Mg2IrCu3 in R-3m, (20-25) surface by PBEsol → surface energy 1.68 J/m²
(101)-oriented As3 Cd2 P1 Si2 surface in C2 by r²SCAN → surface energy 0.68 J/m²
(10-14)-oriented Ca1 O1 Sc2 surface in R-3m by r²SCAN → surface energy 0.68 J/m²
(-112)-oriented Bi8 Cr1 In4 Nb3 O28 surface in P1 by r²SCAN (remark: perhaps lowered by a distortion) → surface energy 0.75 J/m²
(10-10)-oriented Ba1 In6 O12 Sr2 surface in P-6 by r²SCAN → surface energy 1.12 J/m²
TlCu16B15Se32 in I-4, (102) surface by r²SCAN (remark: may be polar) → surface energy 0.31 J/m²
(104)-oriented Ce1 Fe2 Si2 surface in I4/mmm by r²SCAN → surface energy 1.59 J/m²
(110)-oriented Ga15 Ir24 La8 Mn1 surface in Cmm2 by r²SCAN → surface energy 1.61 J/m²
(112)-oriented Cu5 La2 Pd5 surface in Cmmm by r²SCAN → surface energy 1.50 J/m²
(10-1)-oriented Al3 In1 N4 surface in Cm by r²SCAN → surface energy 1.95 J/m²
(111)-oriented delta′-LiAl₃ surface by r²SCAN → surface energy 0.81 J/m²
(001)-oriented O3 Pd1 Se1 surface in C2/m by r2SCAN+rVV10 → surface energy 0.21 J/m²
Ti2Si in I4/mcm, (001) surface by LDA → surface energy 2.60 J/m²
(010)-oriented B1 N3 Zr4 surface in Cmmm by r²SCAN → surface energy 1.57 J/m²
(112)-oriented Al2 Mn1 Si1 surface in P4₂/mnm, spin-unpolarized by r²SCAN → surface energy 1.91 J/m²
TaNbO4 in I41, (110) surface by r²SCAN → surface energy 1.13 J/m²
BaAg2Ge2 in I4/mmm, (102) surface by r²SCAN (remark: perhaps lowered by a distortion) → surface energy 0.75 J/m²
Tb5Se6 in C2/m, (101) surface by r2SCAN+rVV10 → surface energy 0.73 J/m²
(11-22)-oriented AlB2-type TaB₂ surface in P6/mmm by PBEsol → surface energy 2.08 J/m²
(210)-oriented C3 Ga1 Nd3 surface in Pmma by r2SCAN+D4 → surface energy 1.03 J/m²
Cu16Hg7RuSi8Te24S8 in Cm, (11-1) surface by r2SCAN+rVV10 (remark: may be polar) → surface energy 0.50 J/m²
(110)-oriented Ag3 Cs1 Te2 surface in C2/m by r2SCAN+rVV10 → surface energy 0.41 J/m²
(100)-oriented O1 Sc2 Y2 surface in P4/mmm by r2SCAN+rVV10 → surface energy 1.23 J/m²
(10-10)-oriented Ag1 Sc4 Zn3 surface in R-3m by r²SCAN → surface energy 1.49 J/m²
(221)-oriented Si2 W1 Zr2 surface in P4/mbm by r²SCAN → surface energy 2.34 J/m²
(112)-oriented Ca5 Ni2 Sb1 surface in I4/mcm, spin-unpolarized by PBEsol → surface energy 0.68 J/m²
(001)-oriented Cu1 Hf1 Si1 surface in Pnma by r²SCAN → surface energy 2.07 J/m²
(10-10)-oriented Cu2 Li1 Sn1 surface in P6₃/mmc by PBEsol → surface energy 1.00 J/m²
alpha-Ta2C in P-3m1, (01-13) surface by r2SCAN+rVV10 → surface energy 3.60 J/m²
(012)-oriented Al1 Au2 In1 surface in P2₁/m by r²SCAN → surface energy 0.72 J/m²
(001)-oriented Ge1 Rh6 Ti5 surface in P2/m by r²SCAN → surface energy 1.67 J/m²
(100)-oriented Wadsley–Roth Nb₉VO₂₅ surface by r²SCAN → surface energy 0.89 J/m²